Ru7Ti5Sb3 (No. 160) was studied in r2SCAN, where its ΔH_f equals -0.58 eV per atom. BiLa4SbO10 (No. 2) (treated as non-magnetic) was studied in r²SCAN+rVV10, where its volume equals 14.7 Å^3/atom. Cs2Se2O7 (11-2) (No. 4) was studied in r2SCAN (remark: perhaps lowered by a distortion), where its surface energy per unit area equals 0.18 J/m2. Ni3LiO6 (No. 12) was studied in r²SCAN+U+rVV10 (remark: the magnetic order is undecided), where its magnetic moment per atom equals 0.00 μB per atom. NaSb2Si2O6N (No. 155) was studied in r2SCAN, where its ΔH_f equals -1.93 eV per atom. Within r2SCAN, Ti2Ni3Si (P63/mmc) is found to have a theoretical density of 6.71 g/cc, a decomposition energy ΔE_d (compound minus competing phases) of 19 meV/atom, a cohesive energy E_c of 5.30 eV per atom and a DOS at the Fermi level of 0.86 per eV per atom. VOSe (No. 11) was studied in r²SCAN+rVV10, where its theoretical density equals 5.40 g/cc, its decomposition energy ΔE_d (compound minus competing phases) equals 245 meV/atom, its cohesive energy E_c equals 5.04 eV per atom and its DOS at the Fermi level equals 0.32 per eV per atom. Mn5Mo3Zr4 (No. 187) was studied in r2SCAN, where its ΔH_f equals -0.14 eV per atom. Within r2SCAN, WMo6Re2C9 (P-6m2) is found to have a theoretical density of 11.14 g/cc, a decomposition energy ΔE_d (compound minus competing phases) of 72 meV/atom, a cohesive energy E_c of 7.04 eV per atom and a DOS at the Fermi level of 0.19 per eV per atom. Within r²SCAN+rVV10, V5Si4O13F2 (No. 1) is found to have a theoretical density of 3.68 g/cc, a decomposition energy ΔE_d (compound minus competing phases) of 24 meV/atom and a cohesive energy E_c of 6.30 eV per atom. Co2BiYSe5 (No. 129) was studied in r²SCAN+rVV10, where its site magnetic moment (max.) equals 1.80 Bohr magnetons, its J_s equals 0.00 T, its magnitude of the spin polarization at the Fermi level equals 0.00 % and its ferromagnetic stabilization energy relative to the lowest competing magnetic order equals -124 meV per magnetic atom. Au3YO3 (No. 12) was studied in r2SCAN, where its volume equals 15.2 Å^3/atom.